Simulation summary

formula & symmetry & system & functional & remark & isotropic ²⁹Si hyperfine parameter A_iso [MHz] & axial component b of the ²⁹Si hyperfine tensor (A∥ = a + 2b) [MHz] \\
\hline
alpha-quartz silica & - & Si-site C complexed with O-site S (C_Si–S_O), charge +1, spin 1/2, about C1 symmetry, nucleus: Si with 3 O at 1.61 Å and 1 S at 2.09 Å, 2.09 Å from the atom with the most spin & HSE06 & the isotropic part lacks core polarization & 27.6 & 0.39 \\
diamond cubic silicon & - & substitutional S complexed with substitutional Zn (S_Si–Zn_Si), charge +1, spin 1/2, about Cs symmetry, nucleus: Si with 4 Si at 2.36 to 2.37 Å, 3.83 Å from the atom with the most spin, mean of 2 alike & DD-PBE0 on HSE06 geometries & probably depends on the cell's size; the isotropic part lacks core polarization & -6.73 & -3.95 \\
β-silicon nitride & - & Si-site Ir (Ir_Si), charge -2, spin 1/2, about C1 symmetry, nucleus: Si with 4 N at 1.63 to 1.77 Å, 3.04 Å from the atom with the most spin & PBEsol on HSE06 geometries & the ground state is unsure; the isotropic part lacks core polarization & -12.8 & -1.02 \\
3C-silicon carbide & F-43m & native Si interstitial (Si_i), 3C polytype, charge +2, spin 1, about C3v symmetry, nucleus: Si with 4 C at 1.81 to 2.00 Å and 1 Si at 2.40 Å, 2.4 Å from the atom with the most spin, mean of 3 alike & HSE06 & the ground state is unsure; the cell is far too small for this state; the isotropic part lacks core polarization & -4.27 & -1.78 \\
sinoite (disilicon dinitride oxide) & - & Si-site vanadium, charge 0, spin 1/2, about C1 symmetry, nucleus: Si with 1 O at 1.62 Å and 3 N at 1.71 to 1.73 Å, 2.97 Å from the atom with the most spin & PBEsol on HSE06 geometries & the isotropic part lacks core polarization & -21.3 & -1.35 \\
zircon-type ZrSiO4 & - & Si-site P complexed with an interstitial H atom (P_Si–H_i), charge -1, spin 1/2, about C1 symmetry, nucleus: Si with 4 O at 1.62 to 1.63 Å, 3.01 Å from the atom with the most spin & HSE06 & this charge is never the stable one; the isotropic part lacks core polarization & -0.69 & -0.41 \\
wurtzite aluminum nitride & P63mc & N-site O complexed with Al-site Si (O_N–Si_Al), charge +1, spin 1/2, about Cs symmetry, nucleus: Si with 3 N at 1.78 Å, part of the defect and with the most spin & HSE06 & this charge is never the stable one; the isotropic part lacks core polarization & -885 & -60.6 \\
zinc-blende SiGe & F-43m & interstitial Cr, an ordered alloy, charge +1, spin 5/2, about Td symmetry, nucleus: Si with 4 Ge at 2.40 Å, 4.62 Å from the atom with the most spin, mean of 12 alike & HSE06 & the isotropic part lacks core polarization & -2.46 & -0.20 \\
hafnon (hafnium silicate) & - & Hf-site Ni (Ni_Hf), charge -2, spin 1, about C2v symmetry, nucleus: Si with 4 O at 1.61 to 1.64 Å, 3.45 Å from the atom with the most spin, mean of 2 alike & PBEsol on HSE06 geometries & the isotropic part lacks core polarization & -4.26 & -0.66 \\